Calculated properties

Formula  Symmetry  System  Functional  Remark  Ionization potential [eV]  measured
beta-cristobalite silica (110)  I-42d, tetragonal  8.8 Å thick  PBE0@PBE  -  9.9  SiO2 (amorphous): ionisation energy 9.4 eV
CdZnCl4  C2/m, monoclinic  atomically thin sheet, 3 layers thick  PBE+D3(BJ)  -  7.8  -
Ba2CuO3 (010)  Immm, orthorhombic  8.2 Å thick  PBE  -  3.1  -
BiSbI6  R3, rhombohedral  atomically thin sheet, 2 layers thick  HSE06@PBE  -  6.5  -
bulk Janus 3R-MoSSe  -  atomically thin sheet, 3 layers thick  LDA  doubtful  6.0  -
SnPtS2Se2  Pm, monoclinic  atomically thin sheet, layer number N = 1  optB88-vdW  doubtful  5.6  -
AuGaTe2 (11-20)  P3m1, trigonal  8.8 Å thick  optB88-vdW  -  5.1  -
Cr2IBr5  -  sheet  r2SCAN  doubtful  6.7  -
InGaSb2  P3m1  (11-20) surface, 8.9 Å film  r2SCAN+rVV10  -  5.0  -
orthorhombic lanthanum lutetium oxide (100)  -  5.9 Å thick  PBE  -  5.1  -
HfPt2S6  P-31m, trigonal  atomically thin sheet, 2 layers thick  r2SCAN+D3(BJ)  -  6.3  -
Ag2O  -  (111) film, about 8 Å thick, with Se for the outermost O  SCAN  -  5.4  -
SrPbCl4  -  thin film exposing the (11-20) face, ≈8-Å-thick layer, film plane {110} in the underlying cubic frame, outermost Pb exchanged for Hg  r2SCAN  -  6.6  -
ZrSSe  P3m1, trigonal  atomically thin sheet, 3 layers thick  HSE06@PBE  doubtful  6.1  -
TiSn3S7Se  -  neutral V_Sn (next to 5 S and 1 Se) in a sheet, 36-site supercell  PBE  doubtful  5.9  -
In2CO (11-20)  P3m1, trigonal  7.4 Å thick  PBE  -  4.9  -